First-principles data

We ran LDA on Pb2SeTe(110) surface in #141 (8.9 Å thick film) and found that its ionization potential is 5.00 eV.
We ran LDA on a neutral vanadium vacancy (v(V)) (12-fold site) in V in #223 (relative to the pure elements, supercell of 32 atoms) (remark: doubtful: it includes the strain energy of another functional's geometry) and found that its defect formation energy is 2.84 eV.